DFT results

We ran r2SCAN on Sc3HfC2Sb2 (P3m1) and found that its DOS within ~0.4 eV of E_F is 0.430 states/eV per atom. When Fe substituting for Ti in L12 TiRh3 (1 in 8) is calculated with SOGGA, the DOS within ~0.4 eV of E_F is 0.929 states/eV per atom, the spin polarisation near the Fermi level is 4.66 %, the total spin moment m_s of the cell is 2.59 μ_B and the maximum spin magnetic moment on a single atom is 2.892 μ_B. We ran PBEsol on Zr substituting for Nb (next to 12 Nb, 1 Pd and 1 W) in Nb6WPd (I4/mmm) (1 in 24) and found that its DOS within ~0.4 eV of E_F is 0.844 states/eV per atom. When Zr14ReTe12 (I4/m) is calculated with TM, the DOS within ~0.4 eV of E_F is 0.625 states/eV per atom. When neutral Sc on the Se site in Sc5Se4S (I4/m) (30-atom cell) is calculated with r2SCAN, the DOS within ~0.4 eV of E_F is 0.617 states/eV per atom. When As substituting for Se in Mo3VS6Se2 (Imm2) (1 in 4) is calculated with r2SCAN+D3(BJ)-ATM, the DOS within ~0.4 eV of E_F is 0.455 states/eV per atom. When a neutral Pt-on-In antisite in ZrPtIn (F-43m) (24-atom cell) is calculated with r2SCAN+SOC, the DOS within ~0.4 eV of E_F is 1.051 states/eV per atom. We ran r2SCAN on a neutral Zn vacancy (next to 4 Hf and 4 Zn) in HfPdZn2 (F-43m) (32-atom cell) and found that its DOS within ~0.4 eV of E_F is 0.446 states/eV per atom.